amorphous Al<sub>2</sub>O<sub>3</sub> with a surface fluorine density of 7.2 nm⁻², C atom (bonded to 3 H and N; one of 6 alike) of intact adsorbed SiH(NMe2)3, adsorption density 0.90 nm⁻²
functional: PBEsol ΔSCF on r²SCAN+rVV10 geometries
remark: not checked against measurements; one small patch, and a learned potential made the glass; the surface is metastable, as it has a lower form
core-level C 1s binding-energy shift (relative to C bonded to 3 H and N in gaseous SiH(NMe2)3): 0.80 eV

aminated monoclinic HfO2(001), with 3.8 bridging NH2 and 3.8 bridging OH per nm², C atom (in C5H7O2; bonded to 3 H and C; one of 2 alike) of reacted acetylacetone (enol) (split into C5H7O2 (on Hf) and H (on N)), coverage 0.95 per nm²
functional: r²SCAN ΔSCF on r²SCAN+rVV10 geometries
remark: not checked against measurements; the surface is metastable, as it has a lower form; other products may be lower
core-level C 1s binding-energy shift (relative to C bonded to 3 H and C in gaseous Hacac, 1.50 Å from its heavy neighbour): -0.85 eV
initial-state part of the C 1s shift (relative to C bonded to 3 H and C in gaseous Hacac, 1.50 Å from its heavy neighbour): 0.40 eV
final-state (screening) part of the C 1s shift (relative to C bonded to 3 H and C in gaseous Hacac, 1.50 Å from its heavy neighbour): -1.25 eV